BaSnS2 (space group P2_1/c), +1% isotropic strain within the (010) plane by LDA → electron band mass 0.35 m₀
LaYAl2O6 (space group P4/mmm), +2.25% shear strain between [110] and [001] by GGA-PBE → E_strained − E_unstrained 2.447 meV atom⁻¹, τ_shear 3.256 GPa
vesignieite BaH2Cu3V2O10 (space group C2/m), +1% isotropic strain within the (010) plane by GGA-PBEsol → density of states within about 0.4 eV of the Fermi energy 0.400 states/eV per atom, E_strained − E_unstrained 1.028 meV atom⁻¹, ⟨σ∥⟩ (tension positive) 1.507 GPa
hexagonal close-packed lutetium by GGA-PBE → density of states within about 0.2 eV of the Fermi energy 1.735 states/eV per atom, ⟨vF⟩ 2.937 10⁵ m/s